{"formula": "Ba3Ga3Si", "sg": "Imm2, no. 44", "xc": "r2SCAN meta-GGA", "cell volume per atom [Å³/atom]": 31.9}
{"formula": "K2WBr4Cl2", "sg": "C2/m", "xc": "r2SCAN+U+rVV10", "shortest W–Cl distance [Å]": 2.37, "shortest W–Br distance [Å]": 2.56, "shortest K–Cl distance [Å]": 3.20}
{"formula": "TmCu2Ge2", "sg": "I4/mmm, no. 139", "xc": "r2SCAN meta-GGA", "ΔEf [eV/atom]": -0.52}
{"formula": "ScPtAu2", "sg": "I-4m2, no. 119", "xc": "r2SCAN meta-GGA", "ratio of absorption cross-section to particle volume for a small sphere suspended in water at wavelengths of 400 to 700 nm [μm²/μm³]": 10, "ratio of absorption cross-section to particle volume for a small sphere suspended in water at wavelengths of 700 to 1350 nm [μm²/μm³]": 4.4}
{"formula": "BaCuFeCmO5", "sg": "P4mm, no. 99", "xc": "r2SCAN+U", "shortest Fe–O distance [Å]": 1.85, "shortest Cu–O distance [Å]": 1.96, "shortest Cm–O bond length [Å]": 2.45, "shortest Ba–O distance [Å]": 2.78}
{"formula": "SrRuF6", "sg": "C2, no. 5", "case": "99Ru Mössbauer effect", "xc": "r2SCAN meta-GGA", "isomer shift (IS) at the Ru site relative to Ru metal [mm/s]": -0.33, "nuclear quadrupole coupling constant of ruthenium [mm/s]": 1.66, "EFG Vzz (Ru) [×10²¹ V/m²]": 21.4, "EFG asymmetry parameter η at the Ru site": 0.39}
{"formula": "EuCu2", "sg": "Imma", "xc": "r2SCAN meta-GGA", "bare conduction-electron plasma energy Ep [eV]": 3.68, "smallest eigenvalue of the unscreened plasma frequency tensor [eV]": 3.41, "energy of the lowest plasmon mode [eV]": 11.68, "−Re(ε)/Im(ε) at a wavelength of 633 nm": 0.42, "solar absorptance αs (opaque) [%]": 39, "daylight transmittance of a 10 nm film [%]": 30}
{"formula": "Ca5AuSi2", "sg": "I4/mcm, no. 140", "xc": "r2SCAN meta-GGA", "bulk modulus B [GPa]": 43}